First-principles data

Formula	Space group	System	experimental value	Method	Remark	Result
Be2O8P2Pb	P21/c	-	-	r²SCAN+rVV10	-	net magnetic moment 0.00 μB/atom
KCuTe	P63/mmc	temperature: 300	-	Boltzmann equation in PET-MAD, on a structure that the potential relaxed and DFT didn't	-	mean lattice thermal conductivity at 300 K by the Boltzmann equation in a learned potential 2.71 W/(m K); lattice thermal conductivity in its best direction at 300 K by the Boltzmann equation in a learned potential 3.41 W/(m K); lattice thermal conductivity in its worst direction at 300 K by the Boltzmann equation in a learned potential 1.31 W/(m K); ratio of the best direction's lattice thermal conductivity to the worst's at 300 K by the Boltzmann equation in a learned potential 2.60; mean lattice thermal conductivity with one isotope of each element at 300 K by the Boltzmann equation in a learned potential 2.75 W/(m K); mean width of the phonons, as a share of their frequency, at 300 K by the Boltzmann equation in a learned potential 2.1 %
SrAl5	P6/mmm	-	-	GGA-PBE	-	net magnetic moment 0.00 μB/atom
FeGaO2(OH)2	Pm	-	-	r²SCAN+rVV10	-	density 4.95 g/cm³; cohesive energy 4.61 eV/atom
Ag2MnHfS4	Pm	-	-	r²SCAN+rVV10	-	largest atomic moment 4.25 μB; magnetisation 0.00 T; lead of parallel spins over the best other order -19 meV per magnetic atom
BO4V	I41/amd	-	-	r²SCAN	-	formation energy -2.34 eV/atom
Rb3CrN3	C2/m	-	-	HSE	-	calculated band gap 1.82 eV
BrCl2N	Pmm2	-	-	r²SCAN+D4	-	density 1.99 g/cm³; energy above competing phases 39 meV/atom
rock salt OSr	Fm-3m	-	-	r²SCAN	-	calculated Kane energy of the transition across the least direct gap 2.12 eV
NbO2(ClO2)	P21/m	-	-	HSE	-	calculated band gap 2.45 eV
Br4CsH	Cm	-	-	r²SCAN	-	net magnetic moment 0.00 μB/atom
N2Te3Y4	C2/m	-	-	r²SCAN with independent particles and r²SCAN's gap, where absorption reaches 1 per μm	by direct transitions alone, 0.46 eV above the indirect gap	photon energy at which absorption reaches 1 per μm 1.30 eV
K2O2	Cmce	-	-	HSE	-	calculated band gap 3.96 eV
K3Cu3Ta2S8	C2/c	-	-	r²SCAN+rVV10	-	density 3.93 g/cm³; energy above competing phases -4 meV/atom; cohesive energy 4.65 eV/atom
Al3PRh2	P-4m2	element: Rh	-	r²SCAN	-	mean screening shift of Rh 3d5/2 0.52 eV
LiMgAsO4	Pnma	-	-	HSE	-	net magnetic moment 0.00 μB/atom
Hf2LiN3	Cmce	-	-	HSE	-	formation energy -1.49 eV/atom
Cd6As	P4/mmm	-	-	r²SCAN+rVV10	-	density 8.00 g/cm³; energy above competing phases 77 meV/atom; cohesive energy 1.55 eV/atom; states at Fermi level 0.32 per eV per atom
rock salt NiO	-	double counting: following, kelvin: 600	NiO (rock salt, Fm-3m): band gap = 3.7 eV	PBEsol+DMFT at 600 K, paramagnetic	-	paramagnet's gap by DMFT 4.3 eV; paramagnet's largest lasting local moment along one axis by DMFT 1.9 μB; largest instantaneous local moment along one axis by DMFT 1.91 μB
Br2Ge3Se2	Cm	-	-	the Wannier-Mott model (on r²SCAN's masses and permittivity)	-	radius of the exciton by the Wannier-Mott model 33.6 Å; binding energy of the exciton by the Wannier-Mott model 0.020 eV
AlB2-type B2Y	P6/mmm	-	-	isotropic Eliashberg theory in PBEsol	-	superconducting temperature by isotropic Eliashberg theory 0.4 K
phenakite-type Be2GeO4	-	-	density = 3.868 g/cm³ (R-3)	r²SCAN+rVV10	-	density 3.91 g/cm³; energy above competing phases 4 meV/atom; cohesive energy 5.86 eV/atom
CdI2S3Sb2	C2/m	-	-	r²SCAN+rVV10, averaged at 300 K	-	mean hole mass 0.78 mₑ
B2 CuZr	-	-	-	GGA-PBE	-	formation energy -0.12 eV/atom
V2Be3B	P63/mmc	-	-	r²SCAN	-	formation energy -0.35 eV/atom
Cs4O	I-43m	-	-	r²SCAN	-	formation energy -0.69 eV/atom
Bi2S2IBr	Pmm2	-	-	HSE06+D3	-	net magnetic moment 0.00 μB/atom
SSe2Ti2	Immm	-	-	GGA-PBEsol	-	volume 18.3 Å³/atom
Ca2N3Nb	Cmc21	-	-	r²SCAN+rVV10	-	density 4.22 g/cm³; energy above competing phases 49 meV/atom; cohesive energy 5.68 eV/atom
F6GaLi3	C2/m	-	-	r²SCAN	-	calculated band gap 7.57 eV
BiLu2Ni2	Cmmm	-	-	r²SCAN	-	spin polarisation of the current, negative for the minority spin 0.0 %; lowest plasma frequency of any direction 3.13 eV; highest plasma frequency of any direction 6.11 eV; resistivity times mean free path 15.7 10⁻¹⁶ Ω m²; resistivity times mean free path, along the best axis 10.3 10⁻¹⁶ Ω m²; resistivity times mean free path, along the worst axis 25.0 10⁻¹⁶ Ω m²
Sb2Se2Sn2Te3	P-3m1	-	-	r²SCAN+rVV10	-	volume 30.0 Å³/atom